{"formula": "Bi2S3", "sg": "P-3m1", "case": "carriers: holes, per-atom: 0.1", "xc": "r²SCAN", "logarithmic average phonon frequency ω_log at 0.1 holes per atom in r2SCAN [meV]": 10.8}
{"formula": "tetragonal Hg2SiTe4", "sg": "No. 121", "case": "carriers: holes, per-atom: 0.1", "xc": "r²SCAN", "logarithmic average phonon frequency ω_log at 0.1 holes per atom in r2SCAN [meV]": 5.6}
{"formula": "NaMo3Tc3Te3Se5", "sg": "R3", "case": "carriers: holes, per-atom: 0.1", "xc": "r²SCAN", "logarithmic average phonon frequency ω_log at 0.1 holes per atom in r2SCAN [meV]": 7.8}
{"formula": "monoclinic ordered Mg0.5Cd0.5Sb2", "sg": "No. 4", "xc": "r²SCAN", "logarithmic average phonon frequency ω_log at 0.1 holes per atom in r2SCAN [meV]": 5.1}